r2SCAN+SOC gives the (100) surface of LaBi3 (space group I4/mmm) (7.1 Å film) (remark: doubtful: it includes the strain energy of another functional's geometry) a surface energy of 0.54 J/m².